First-principles data

At the r2SCAN level, CaZrIr2Al [I-4m2] shows a mean atomic volume of 20.2 Å³ per atom.
At the r2SCAN level, Cu3AuAg2In4Sn2 [Fmm2] shows a mean atomic volume of 20.8 Å³ per atom.
According to PET-OMAD-S (machine-learned potential), rhombohedral Sn$_{3}$SiGe [R3m] has a mean atomic volume of 29.0 Å³ per atom.
According to BEEF-vdW, rhombohedral CsRbScAgF$_{6}$ [R3] (remark: doubtful) has a mean atomic volume of 19.4 Å³ per atom.